Simulation summary

Calculations on MnFeCo3Ni3 intermetallic (C2/m, #12) with PBEsol+DMFT yield a maximum dynamically screened moment of a d shell in the paramagnetic state of 2.917 μ_B and a max. instantaneous d moment of 3.239 μ_B.
Calculations on a (001) slab of Nb6Mo5Ru intermetallic (Immm, #71) (6.8 Å thick film) with r2SCAN yield a work function φ of 4.67 eV.